compound	space group	case	functional	remark	result
ZB gallium arsenide	-	iron at the gallium position (Fe(Ga)), net spin 5 μB at charge 0 and 4 μB at charge -1	HISS	such values missed their lab check	Franck–Condon relaxation energy in charge state 0 after a vertical transition from charge state -1 0.09 eV; Huang–Rhys factor for lattice relaxation after the charge-state change -1 → 0, evaluated in charge state 0 4.0; effective harmonic phonon energy of the q = 0 potential energy curve in the 0/-1 configuration coordinate diagram 21 meV; Franck–Condon relaxation energy in charge state -1 after a vertical transition from charge state 0 0.09 eV; Huang–Rhys factor for lattice relaxation after the charge-state change 0 → -1, evaluated in charge state -1 4.0; effective harmonic phonon energy of the q = -1 potential energy curve in the 0/-1 configuration coordinate diagram 22 meV
HfZrO4 (HZO)	Pc	hydrogen-magnesium pair (H(i)–Mg(Hf)), net spin 0 μB at charge +1 and 1 μB at charge 0	DD-r2SCAN	one charge is never the lowest (negative U); from an extrapolated curve; such values missed their lab check	Franck–Condon relaxation energy in charge state +1 after a vertical transition from charge state 0 3.34 eV; Franck–Condon relaxation energy in charge state 0 after a vertical transition from charge state +1 4.52 eV
β-silicon nitride	-	hydrogen-vacancy pair (H(i)–Vac(N)), on the N site with 3 Si neighbours at a mean 1.73 Å, net spin 1 μB at charge +1 and 0 μB at charge 0, in a metastable form at charge +1	DD-r2SCAN	one charge is never the lowest (negative U); such values missed their lab check	Franck–Condon relaxation energy in charge state +1 after a vertical transition from charge state 0 1.49 eV; Huang–Rhys factor for lattice relaxation after the charge-state change 0 → +1, evaluated in charge state +1 38; effective harmonic phonon energy of the q = +1 potential energy curve in the +1/0 configuration coordinate diagram 35 meV; Franck–Condon relaxation energy in charge state 0 after a vertical transition from charge state +1 1.80 eV; Huang–Rhys factor for lattice relaxation after the charge-state change +1 → 0, evaluated in charge state 0 36; effective harmonic phonon energy of the q = 0 potential energy curve in the +1/0 configuration coordinate diagram 47 meV
sapphire (alumina)	-	germanium at the aluminum position (Ge(Al)), net spin 1 μB at charge 0 and 0 μB at charge -1	DD-r2SCAN	one charge is never the lowest (negative U); such values missed their lab check	Franck–Condon relaxation energy in charge state 0 after a vertical transition from charge state -1 1.78 eV; Huang–Rhys factor for lattice relaxation after the charge-state change -1 → 0, evaluated in charge state 0 31; effective harmonic phonon energy of the q = 0 potential energy curve in the 0/-1 configuration coordinate diagram 51 meV; Franck–Condon relaxation energy in charge state -1 after a vertical transition from charge state 0 1.93 eV; Huang–Rhys factor for lattice relaxation after the charge-state change 0 → -1, evaluated in charge state -1 34; effective harmonic phonon energy of the q = -1 potential energy curve in the 0/-1 configuration coordinate diagram 50 meV
diamond cubic silicon	Fd-3m	fluorine-selenium pair (F(i)–Se(Si)), net spin 0 μB at charge +1 and 1 μB at charge 0	HSE	it has rearranged away from the named sites; depends on the cell's size; such values missed their lab check	Franck–Condon relaxation energy in charge state +1 after a vertical transition from charge state 0 0.02 eV; Huang–Rhys factor for lattice relaxation after the charge-state change 0 → +1, evaluated in charge state +1 0.84; effective harmonic phonon energy of the q = +1 potential energy curve in the +1/0 configuration coordinate diagram 21 meV; Franck–Condon relaxation energy in charge state 0 after a vertical transition from charge state +1 0.02 eV; Huang–Rhys factor for lattice relaxation after the charge-state change +1 → 0, evaluated in charge state 0 0.81; effective harmonic phonon energy of the q = 0 potential energy curve in the +1/0 configuration coordinate diagram 19 meV
4H-silicon carbide	P6_3mc	fluorine-magnesium pair (F(i)–Mg(Si)), on the quasi-cubic site of Si, net spin 2 μB at charge +1 and 1 μB at charge 0	r²SCAN	the spin is unsure; such values missed their lab check	Franck–Condon relaxation energy in charge state +1 after a vertical transition from charge state 0 0.27 eV; Huang–Rhys factor for lattice relaxation after the charge-state change 0 → +1, evaluated in charge state +1 8.6; effective harmonic phonon energy of the q = +1 potential energy curve in the +1/0 configuration coordinate diagram 23 meV; Franck–Condon relaxation energy in charge state 0 after a vertical transition from charge state +1 0.30 eV; Huang–Rhys factor for lattice relaxation after the charge-state change +1 → 0, evaluated in charge state 0 7.9; effective harmonic phonon energy of the q = 0 potential energy curve in the +1/0 configuration coordinate diagram 29 meV
quartz (silica)	P3_221	hafnium-fluorine pair (Hf(Si)–F(O)), net spin 0 μB at charge +1 and 1 μB at charge 0, in a metastable form at charge 0	HISS	it has rearranged away from the named sites; one charge is never the lowest (negative U); such values missed their lab check	Franck–Condon relaxation energy in charge state +1 after a vertical transition from charge state 0 2.07 eV; Franck–Condon relaxation energy in charge state 0 after a vertical transition from charge state +1 1.76 eV
monoclinic hafnium oxide	P2_1/c	silicon-niobium pair (Si(Hf)–Nb(Hf)), net spin 1 μB at charge 0 and 2 μB at charge -1, in a metastable form at charge -1	HSE	such values missed their lab check	Franck–Condon relaxation energy in charge state 0 after a vertical transition from charge state -1 0.90 eV; Huang–Rhys factor for lattice relaxation after the charge-state change -1 → 0, evaluated in charge state 0 16; effective harmonic phonon energy of the q = 0 potential energy curve in the 0/-1 configuration coordinate diagram 49 meV; Franck–Condon relaxation energy in charge state -1 after a vertical transition from charge state 0 0.85 eV; Huang–Rhys factor for lattice relaxation after the charge-state change 0 → -1, evaluated in charge state -1 16; effective harmonic phonon energy of the q = -1 potential energy curve in the 0/-1 configuration coordinate diagram 46 meV